Calculations on the Mg-C pair (Mg_Al–C_Al) in alpha-Al2O3 [#167] (most stable geometry for each charge state) with DFT-HSE06 (remark: not checked against measurements) yield a lowest principal elastic dipole moment at charge 0 (positive sign: defect expands the lattice) of 4.6 eV, an intermediate eigenvalue of the elastic dipole tensor in charge state 0 (positive for lattice expansion) of 6.4 eV and a P_1 in the 0 charge state (elastic dipole principal values ordered P_1 ≥ P_2 ≥ P_3, positive for dilatation of the crystal) of 14.8 eV. With DFT-PBEsol, we obtain for a F interstitial (F_i) in rhombohedral LaAlO3 [#167] (at the global minimum of its migration energy profile) (remark: rough, as the host's stress is far from linear; depends on the cell's size; a rival form or path lies close; not checked against measurements) a minimum principal component of the elastic dipole tensor, charge state +1, Fermi level at the valence band maximum (positive for expansion) of 7.2 eV, an intermediate principal value of the force dipole tensor (elastic dipole, positive for dilation of the crystal) in the +1 charge state, E_F at the valence band top of 16.5 eV and a largest eigenvalue of the defect force-dipole tensor at charge +1, with the Fermi level at the valence band edge (positive when the defect expands the lattice) of 26.5 eV. Calculations on a substitutional Co impurity at the Hf site (Co_Hf) in zircon-type HfSiO4 (most stable geometry for each charge state) with DFT-r2SCAN (remark: the supercell may bias an open shell's anisotropy; a doubtful electronic state; not checked against measurements) yield a lowest principal elastic dipole moment at charge 0 (positive sign: defect expands the lattice) of -8.5 eV, an intermediate eigenvalue of the elastic dipole tensor in charge state 0 (positive for lattice expansion) of -8.5 eV and a P_1 in the 0 charge state (elastic dipole principal values ordered P_1 ≥ P_2 ≥ P_3, positive for dilatation of the crystal) of -5.5 eV. With DFT-HSE06, we obtain for a substitutional Nb impurity at the Hf site (Nb_Hf) in baddeleyite-type HfO2 (most stable geometry for each charge state) (remark: not checked against measurements) a minimum principal component of the elastic dipole tensor, charge state +1, Fermi level at the valence band maximum (positive for expansion) of -8.3 eV, an intermediate principal value of the force dipole tensor (elastic dipole, positive for dilation of the crystal) in the +1 charge state, E_F at the valence band top of -4.5 eV and a largest eigenvalue of the defect force-dipole tensor at charge +1, with the Fermi level at the valence band edge (positive when the defect expands the lattice) of -2.1 eV. Calculations on the Ga-Au pair (Ga_Si–Au_Si) in diamond cubic Si [#227] (most stable geometry for each charge state) with DFT-r2SCAN yield a minimum principal component of the elastic dipole tensor, charge state -1, Fermi level at the valence band maximum (positive for expansion) of -4.8 eV, an intermediate principal value of the force dipole tensor (elastic dipole, positive for dilation of the crystal) in the -1 charge state, E_F at the valence band top of 3.7 eV and a largest eigenvalue of the defect force-dipole tensor at charge -1, with the Fermi level at the valence band edge (positive when the defect expands the lattice) of 12.0 eV. With DFT-r2SCAN, we obtain for the H-Sc pair (H_i–Sc_Al) in wurtzite AlN (most stable geometry for each charge state) (remark: not checked against measurements) a minimum principal component of the elastic dipole tensor, charge state -1, Fermi level at the valence band maximum (positive for expansion) of 8.1 eV, an intermediate principal value of the force dipole tensor (elastic dipole, positive for dilation of the crystal) in the -1 charge state, E_F at the valence band top of 15.9 eV and a largest eigenvalue of the defect force-dipole tensor at charge -1, with the Fermi level at the valence band edge (positive when the defect expands the lattice) of 19.0 eV. With DD-r2SCAN, we obtain for the Ga-B pair (Ga_Si–B_C) in 4H-SiC (most stable geometry for each charge state) (remark: the pair may not be bound; not checked against measurements) a minimum principal component of the elastic dipole tensor, charge state -2, Fermi level at the valence band maximum (positive for expansion) of 11.1 eV, an intermediate principal value of the force dipole tensor (elastic dipole, positive for dilation of the crystal) in the -2 charge state, E_F at the valence band top of 11.9 eV and a largest eigenvalue of the defect force-dipole tensor at charge -2, with the Fermi level at the valence band edge (positive when the defect expands the lattice) of 19.9 eV.